Calculated properties

| Compound | System | Functional | Remark | Result |
|---|---|---|---|---|
| vacuum-separated ZrO2 (100) slab containing 8 cation planes and constructed from the tetragonal structure (space group P42/nmc) | O exchanged for NH on both surfaces at 3 per 37 Å² each, indexed to lattice parameters 3.6, 3.6 and 5.2 Å | PBEsol on r²SCAN+rVV10 geometries | not checked against measurements | total energy of the corresponding bulk phase relative to the bulk m-phase (P21/c) 78.7 meV per cation |
| the aqueous reaction HF + H16Si10 (SMILES [SiH2]1[SiH]2[SiH2][SiH]3[SiH2][SiH]1[SiH2][SiH]([SiH2]2)[SiH2]3) → H17FSi10 (SMILES F[SiH2][SiH]1[SiH2][SiH]2[SiH2][SiH2][SiH2][SiH]([SiH2]1)[SiH2]2) | undissociated molecules at 1 mol/L in pure water, no explicit solvent | PBE0-D3(BJ)/SMD//B3LYP-D4 | checked against only a few measurements; the continuum hydrates HF too weakly | ΔG_rxn at 25 °C -41.7 kJ mol⁻¹ |